Calculated properties

Fe6CoAl (No. 123) | PBEsol | E_f: -0.10 eV per atom
NaIn2I3 (No. 71) | PBEsol | volume: 37.5 A^3/atom